At the PBEsol + defect scattering theory level, the vacancy-C pair (V_Al–C_i) in Al3Zr4 [P6/mmm] (in a hole beside the vacant site) (remark: not checked against measurements) shows an average residual resistivity per at.% over crystal directions, dilute limit of 46.7 μΩ cm per at.%.